First-principles data

Formula & Space group & System & Method & Remark & Result \\
\hline
zinc-blende InP & - & B-for-P substitution & r2SCAN+rVV10 with HSE06 band edges & further charges may be stable & charge-state transition level (0/-1) referenced to the VBM 0.11 eV; charge-state transition level (0/-1) under the CBM 1.31 eV; charge-state transition level (-1/-2) referenced to the VBM 0.77 eV; charge-state transition level (-1/-2) under the CBM 0.65 eV \\
LaPd$_2$Al$_2$ & No. 129 & (103) slab, top layer PdAl, then PdAl and 2 La & r2SCAN meta-GGA & - & γ$_{surf}$ 1.22 J/m^2 \\